{"formula": "NbW₃S₇Te", "sg": "P3m1", "case": "N_S center (site 4 of 7), 1 in 21", "xc": "LDA", "remark": "doubtful: it includes the strain energy of another functional's geometry", "substitution energy [eV]": 1.11}
{"formula": "VRh₃ intermetallic", "sg": "Pm-3m", "case": "Na_V center, 1 in 8", "xc": "r2SCAN", "substitution energy [eV]": 2.58}